Formula; Space group; Case; Method; Remark; Result
SnGe; P63/mmc; (10-10) surface, 14.2 Å film; PBE; doubtful; γ_surf 0.4 J m⁻²
InCuCoSb; Pmn21, #31; In-site Mg, substituted fraction x = 1/8; PBE; -; "a 3.975 Å; b-axis lattice constant 5.077 Å; c-axis lattice parameter 7.160 Å; mean dopant-site bond length (CN = 6) 2.692 Å; volume change per atom -0.325 %"
(110)-oriented B2 CoGa surface; Pm-3m, #221; 4.1 Å thick film; WC; -; work function φ 4.7 eV
(010)-oriented AlGa3N4 surface; Cm, #8; 4.7 Å thick film; HSE06@PBE; -; CBM depth below vacuum 3.5 eV
Nb3Ta3C2N; P3, #143; -; PET-MAD-S 1.6 (machine-learned potential); -; "isotropic aggregate V_S 2.939 km/s; elastic Debye temperature θ_D 408.8 K"
NbMo; Pm-3m; -; PBE; -; calculated bandgap 0.0 eV
Ti2CaSrO6; I-42m, #121; Ca-site Na, substituted fraction x = 1/4; r2SCAN+D3(BJ); doubtful: it includes the strain energy of another functional's geometry; energy of substitution 4.9 eV
ZnSiCS; R3m, #160; 2D form, 5-layer slab; PBE+D3(BJ); doubtful; work function φ 3.8 eV
Sc2Au2SnGe; P-4m2; -; SCAN; -; volume 21 A^3/atom
Al3NPAs; P3m1, #156; As-site Se (site 2 of 2), substituted fraction x = 1/8; PBE; -; "a 3.748 Å; c-axis lattice parameter 17.78 Å; mean dopant-site bond length (CN = 4) 2.525 Å; volume change per atom 0.479 %"
(110)-oriented cubic InN surface; -; 5.4 Å thick film; PET-OMat-S (machine-learned potential); -; γ_surf 1.3 J m⁻²
Mg3ZnO4; P3m1; (11-20) surface, 8.2 Å film; r2SCAN+D4; -; ionisation energy 5.7 eV
Ga2SeS; P-6m2, #187; neutral Ga monovacancy (next to 1 Ga and 3 S), 32-atom cell, μ_i = μ_i(pure element); PBE+D3(BJ); -; E_form 3.2 eV
Se5S4; P1, #1; -; HSE06@PBE; -; calculated bandgap 1.7 eV
NbTa2Ge6; C222, #21; -; PBE; -; "a 5.003 Å; b-axis lattice constant 8.664 Å; c-axis lattice parameter 6.816 Å; mass per unit volume 10.01 g/cm^3; average nearest-neighbour interatomic distance 2.686 Å; shortest interatomic distance d_min 2.680 Å"
PtNiGeSi; Pm; -; PBE; -; "a 5.489 Å; b-axis lattice constant 3.533 Å; c-axis lattice parameter 6.006 Å"